Computed values

ωB97X-D3(BJ) run on gaseous TiF4(SMe2)⁻, doublet, anion of: (dimethyl sulfide)tetrafluorotitanium finished: largest ∠F–Ti–S = 172 degrees